[r²SCAN] Sr2CdBi2 in Cmc21: energy of formation = -0.9 eV per atom
[r²SCAN] tetragonal Fr2SbIBr4 in I4mm: energy of formation = -1.4 eV per atom
[PBEsol] orthorhombic SnMnBaSb in Cmcm: energy of formation = -0.4 eV per atom
[rev-vdW-DF2] trigonal SiP in P-3m1: energy of formation = -0.1 eV per atom [expt.: SiP (Cmc21): formation enthalpy = -15 kcal/mol, or -0.325 eV/atom]
[rev-vdW-DF2] trigonal Ge3S4Se2 in P3m1: energy of formation = -0.3 eV per atom
[r2SCAN-L] orthorhombic Zn3CaS4 in Amm2: energy of formation = -1.1 eV per atom
[HSE06] WRu3Cu2 in P4/mmm: energy of formation = 0.4 eV per atom
[PET-OMAD-S (machine-learned potential)] Ti5AlC2 in P-6m2: energy of formation = -0.6 eV per atom
[PBEsol] orthorhombic Al4CuPdCa2 in Amm2: energy of formation = -0.5 eV per atom
[PET-MAD-S 1.6 (machine-learned potential)] rhombohedral Cd3HgS2Se2 in R3m: energy of formation = -0.5 eV per atom
[SCAN] rhombohedral InKS2 in R3m: energy of formation = -1.1 eV per atom
[PET-OMAD-S (machine-learned potential)] monoclinic Ag4SrBaS4 in C2/m: energy of formation = -0.9 eV per atom
[LAK] Nb3WSn2 in Amm2 (remark: doubtful: it includes the strain energy of another functional's geometry): energy of formation = 0.0 eV per atom
[PET-OMAD-S (machine-learned potential)] rhombohedral Ga4PBi2Sb in R3m: energy of formation = 0.0 eV per atom
[r2SCAN+D3(BJ)] Hf2Pt2AlSb in I-42d: energy of formation = -1.1 eV per atom
[PBEsol] Ta3NbTi2C6 in P3m1: energy of formation = -0.8 eV per atom
[r2SCAN+SOC] hexagonal Ta2ZrC in P63/mmc: energy of formation = -0.4 eV per atom
[SevenNet-l3i5 (machine-learned potential)] orthorhombic Cu2Ti in Cmcm: energy of formation = -0.1 eV per atom
[HSE06] triclinic GePb3SiC4Sn in P1: energy of formation = 1.0 eV per atom
[PET-MAD-S 1.6 (machine-learned potential)] orthorhombic SnCaSSe in Pmm2: energy of formation = -1.4 eV per atom
[PBEsol] tetragonal Ga3AuSc4 in P4/mmm: energy of formation = -0.7 eV per atom
[WC] AgAuSn in I4mm (remark: doubtful: it includes the strain energy of another functional's geometry): energy of formation = -0.1 eV per atom
[TM] monoclinic NbMo2TiC2 in Pm (remark: doubtful: it includes the strain energy of another functional's geometry): energy of formation = -0.5 eV per atom
[PBEsol] Zn5Sn3Se8 in R-3m: energy of formation = -0.4 eV per atom